Computed values

bare Ge(100), with buckled dimers (p(2×2)), surface Ge atom (bonded to 4 Ge, and to Al of the adsorbate; 1.9 Å below the adsorbate-free surface's top heavy atom) beside the adsorbed product of the step AlMe2* → AlMe* + Me* (earlier: AlMe3 monomer dissociates at its bond to Me), coverage 0.78 per nm² by HSE06 ΔSCF on r2SCAN+rVV10 geometries (remark: its lab check passed, but had no case like this; a 3p hole stands in for the 3d one; the product may have lower forms) => core-level Ge 3d5/2 binding energy (from the vacuum level of the adsorbate-free surface, calibrated to one measured line) 33.54 eV, core-level Ge 3d5/2 binding-energy shift (relative to the substrate's own line) -0.28 eV